Within r²SCAN, hexagonal V5Si3B in P63/mcm is found to have a C11 of 424 GPa, a C12 of 125 GPa, a C13 of 114 GPa, a C33 of 409 GPa and a C44 of 163 GPa. orthorhombic Y3AsO7 in Cmcm was studied in r²SCAN, where its C44 equals 120 GPa, its C55 equals 111 GPa and its C66 equals 84.5 GPa. monoclinic Rh2NiSe4 in C2/m was studied in r²SCAN, where its C11 equals 103 GPa, its C12 equals 43.0 GPa, its C13 equals 48.8 GPa, its C22 equals 170 GPa, its C23 equals 82.1 GPa and its C33 equals 130 GPa. Within r2SCAN+rVV10, monoclinic GaAgTeSe in Cc is found to have a C46 of -1.2 GPa. Cs3TiCl6 in C2/c was studied in r2SCAN+U+rVV10, where its C46 equals -0.8 GPa. Na7In3Se8 in P-1 was studied in r2SCAN+rVV10, where its C24 equals -0.3 GPa, its C25 equals -2.2 GPa, its C26 equals -2.3 GPa, its C34 equals -2.8 GPa, its C35 equals -1.0 GPa and its C36 equals -1.3 GPa. Within r²SCAN, Hf4PS5 in C2/m is found to have a C46 of -12.3 GPa. triclinic CaMgP2O7 (calcium magnesium pyrophosphate) in P-1 was studied in r²SCAN, where its C11 equals 154 GPa, its C12 equals 58.5 GPa, its C13 equals 51.2 GPa, its C22 equals 199 GPa, its C23 equals 49.2 GPa and its C33 equals 95.6 GPa.